La6WO12 in R-3, interstitial La / hybrid DFT (HSE06) / (+3/+2) CTL above the VBM 3.01 eV / (+3/+2) CTL below the CBM 1.56 eV
Se2Yb in P4/nmm, tetragonal, (001) surface plane, outermost layer Se, subsurface Yb / DFT (r2SCAN) / out-of-plane displacement of outer selenium atoms (positive away from the slab centre) 0.10 Å
Ag2GeO3 in P212121, orthorhombic, Ge-site Al (Al_Ge) / r2SCAN with HSE06 band edges (remark: further charges may be stable) / (0/-1) CTL above the VBM 0.57 eV / (0/-1) CTL below the CBM 0.74 eV
N2O3Ti3 in Cmcm, orthorhombic, (110) surface plane, outermost layer 2 N, subsurface O / DFT (r2SCAN) / E_surf 1.0 J m-2
ordered MgSn0.5Ge0.5P2 in I-4, tetragonal, Mg-on-Sn antisite (Mg_Sn) / hybrid DFT (HSE06) / (-1/-2) CTL above the VBM 0.73 eV / (-1/-2) CTL below the CBM 1.54 eV
6H-SeZn, (21-30) surface plane, outermost layer half a layer of SeZn, subsurface SeZn, from the bulk band edges / hybrid DFT (HSE06) / ionisation energy 6.3 eV; vs experimental value: SeZn (F-43m): ionisation energy = 6.76 eV
Br2Zn in I41/acd, tetragonal, interstitial Cu atom (Cu_i), under the most favorable growth conditions for the defect / r2SCAN+rVV10 with HSE06 band edges / E_form (EF at midgap) 1.16 eV
Ba2Nb5O9 in P4/mmm, tetragonal, dilute-limit Si incorporation / DFT (r2SCAN) (remark: it replaces Nb; with a chemical potential of -0.64 eV for the replaced atom) / solution enthalpy referenced to the pure solute element 0.67 eV
Al6Ge5 in R-3c, rhombohedral, Ge-site N (N_Ge), Wyck. 12c, x/a = 0, y/b = 0, z/c = 0.14 / DD-RSH-CAM (remark: further charges may be stable) / (+1/0) CTL above the VBM 0.29 eV / (+1/0) CTL below the CBM 0.33 eV / (0/-1) CTL above the VBM 0.38 eV / (0/-1) CTL below the CBM 0.24 eV / (-1/-3) CTL above the VBM 0.58 eV / (-1/-3) CTL below the CBM 0.03 eV
Al16Hf6Pd7 in Fm-3m, cubic, neutral vacancy on the Pd sublattice (V_Pd), under Pd-rich growth conditions, 4a site at x = 0, y = 0, z = 0 / DFT (r2SCAN) / energy of formation 2.6 eV
GeSc in Cmcm, orthorhombic, dilute-limit Ga incorporation / DFT (r2SCAN) (remark: it replaces Ge) / ΔH_sol at saturation 0.08 eV / solute-induced volume change 1.4 Å³ per solute atom
(As0.9585Ni0.0415)2Se3 in P21/c, monoclinic, random substitutional alloy / r2SCAN+rVV10 / mean separation between nearest-neighbor arsenic and selenium atoms 2.43 Å / mean separation between nearest-neighbor nickel and selenium atoms 2.35 Å
Hf0.5Zr0.5B2 in P6/mmm, hexagonal, random substitutional alloy / DFT (r2SCAN) / formation energy -1.1 eV atom⁻¹
AsErOZn in P4/nmm, tetragonal, (101) surface plane, outermost layer As, subsurface ZnO / DFT (r2SCAN) (remark: 4f levels left out) / filled surface-state level above Ev 0.35 eV / mean tensile surface stress (τ11 + τ22)/2 1.1 N/m
Ag2BaSe4Sn in I222, orthorhombic, Ba-site K (K_Ba), under the most favorable growth conditions for the defect / r2SCAN+rVV10 with HSE06 band edges (remark: Its formation energy is below zero at every Fermi level, so either the crystal takes up this defect in bulk, or a competing phase that would limit it isn't listed) / E_form (EF at midgap) -0.69 eV
ordered Sc0.5Al0.5N in Pmc21, orthorhombic, Sc-site Mg (Mg_Sc) / hybrid DFT (HSE06) (remark: further charges may be stable) / (0/-1) CTL above the VBM 0.56 eV / (0/-1) CTL below the CBM 3.67 eV